Calculated properties

Within HSE06 hybrid DFT, Pt on Si's site in 3C-SiC [F-43m] (3C polytype, charge +1, spin 1/2, about C1 symmetry, nucleus: Si with 4 C at 1.88 Å, 3.1 Å from the atom with the most spin) (remark: the isotropic part lacks core polarization) is found to have an isotropic ²⁹Si hyperfine coupling a of 13.9 MHz and an axial ²⁹Si hyperfine coupling b (A∥ = a + 2b) of 0.30 MHz.
Ge on Al's site next to Si on Al's site in alpha-Al2O3 [R-3c] (charge -1, spin 1/2, about C3 symmetry, nucleus: Si with 6 O at 1.77 to 1.87 Å, part of the defect, 3.29 Å from the atom with the most spin) was studied in HSE06 hybrid DFT (remark: this charge is never the stable one; the isotropic part lacks core polarization), where its isotropic ²⁹Si hyperfine coupling a equals 1.76 MHz and its axial ²⁹Si hyperfine coupling b (A∥ = a + 2b) equals -0.49 MHz.
N substituting for O adjacent to Zr substituting for Si in quartz (SiO2) [P3_221] (charge +2, spin 1/2, about C1 symmetry, nucleus: Si with 3 O at 1.58 to 1.69 Å and 1 N at 1.79 Å, 1.79 Å from the atom with the most spin) was studied in r²SCAN on HSE06 geometries (remark: the isotropic part lacks core polarization), where its isotropic ²⁹Si hyperfine coupling a equals 16.3 MHz and its axial ²⁹Si hyperfine coupling b (A∥ = a + 2b) equals -1.51 MHz.
Within HSE06 hybrid DFT, Ag substituting for Zn adjacent to Si substituting for Zn in B4 ZnO (charge +2, spin 1/2, about C1 symmetry, nucleus: Si with 4 O at 1.63 to 1.67 Å, part of the defect, 3.59 Å from the atom with the most spin) (remark: the isotropic part lacks core polarization) is found to have an isotropic ²⁹Si hyperfine coupling a of 0.06 MHz and an axial ²⁹Si hyperfine coupling b (A∥ = a + 2b) of -0.21 MHz.
Se at a substitutional site adjacent to a Cl interstitial defect in diamond cubic Si [Fd-3m] (charge 0, spin 1/2, about Cs symmetry, nucleus: Si with 4 Si at 2.36 to 2.37 Å, 5.84 Å from the atom with the most spin, mean of 2 alike) was studied in PBEsol on HSE06 geometries (remark: probably depends on the cell's size; sensitive to the k-mesh; the isotropic part lacks core polarization), where its isotropic ²⁹Si hyperfine coupling a equals -20.3 MHz and its axial ²⁹Si hyperfine coupling b (A∥ = a + 2b) equals -0.14 MHz.
Within r²SCAN on HSE06 geometries, Cr on Si's site in Si2N2O [Cmc21] (charge +1, spin 1/2, about C1 symmetry, nucleus: Si with 1 O at 1.61 Å and 3 N at 1.71 to 1.75 Å, 3.12 Å from the atom with the most spin) (remark: the isotropic part lacks core polarization) is found to have an isotropic ²⁹Si hyperfine coupling a of -23.9 MHz and an axial ²⁹Si hyperfine coupling b (A∥ = a + 2b) of -1.83 MHz.
Mg substituting for B adjacent to Si substituting for B in c-BN (charge +1, spin 1/2, about Cs symmetry, nucleus: Si with 4 N at 1.65 to 1.69 Å, part of the defect, 4.29 Å from the atom with the most spin) was studied in PBEsol on HSE06 geometries (remark: the isotropic part lacks core polarization), where its isotropic ²⁹Si hyperfine coupling a equals 0.93 MHz and its axial ²⁹Si hyperfine coupling b (A∥ = a + 2b) equals -0.38 MHz.
P substituting for Ge adjacent to Sb substituting for Si in zinc-blende Si0.5Ge0.5 (an ordered alloy, charge +1, spin 1/2, about C3v symmetry, nucleus: Si with 4 Ge at 2.40 Å, 5.83 Å from the atom with the most spin, mean of 3 alike) was studied in r²SCAN on HSE06 geometries (remark: the isotropic part lacks core polarization), where its isotropic ²⁹Si hyperfine coupling a equals -25.1 MHz and its axial ²⁹Si hyperfine coupling b (A∥ = a + 2b) equals -1.18 MHz.
Within DD-PBE0 on HSE06 geometries, a Si-on-Hf antisite defect adjacent to a Si-on-Hf antisite defect in zircon-type HfSiO4 (charge -1, spin 1/2, about C1 symmetry, nucleus: Si with 4 O at 1.60 to 1.68 Å, part of the defect, 2.89 Å from the atom with the most spin) (remark: this charge is never the stable one; the isotropic part lacks core polarization) is found to have an isotropic ²⁹Si hyperfine coupling a of 7.50 MHz and an axial ²⁹Si hyperfine coupling b (A∥ = a + 2b) of -1.79 MHz.
Within r²SCAN on HSE06 geometries, vanadium (V, which isn't a vacancy) on Si's site in β-Si3N4 [P63/m] (charge -2, spin 3/2, about Cs symmetry, nucleus: Si with 4 N at 1.64 to 1.77 Å, 2.98 Å from the atom with the most spin) (remark: the isotropic part lacks core polarization) is found to have an isotropic ²⁹Si hyperfine coupling a of -8.64 MHz and an axial ²⁹Si hyperfine coupling b (A∥ = a + 2b) of -0.46 MHz.
Within DD-PBE0 on HSE06 geometries, P substituting for Si adjacent to a Zr vacancy in zircon (ZrSiO4) (charge 0, spin 1/2, about C1 symmetry, nucleus: Si with 4 O at 1.63 Å, 3.46 Å from the atom with the most spin) (remark: this charge is never the stable one; the isotropic part lacks core polarization) is found to have an isotropic ²⁹Si hyperfine coupling a of 1.04 MHz and an axial ²⁹Si hyperfine coupling b (A∥ = a + 2b) of -0.39 MHz.
Within DD-PBE0 on HSE06 geometries, Si substituting for Hf adjacent to Ta substituting for Hf in monoclinic HfO2 [P2_1/c] (charge 0, spin 1/2, about C1 symmetry, nucleus: Si with 3 O at 1.67 to 1.70 Å, part of the defect and with the most spin) (remark: the isotropic part lacks core polarization) is found to have an isotropic ²⁹Si hyperfine coupling a of -1704 MHz and an axial ²⁹Si hyperfine coupling b (A∥ = a + 2b) of -59.3 MHz.